DFT results

* tetragonal Y2RuAl (P4/mmm): vdW-DF-cx formation enthalpy -0.42 eV/atom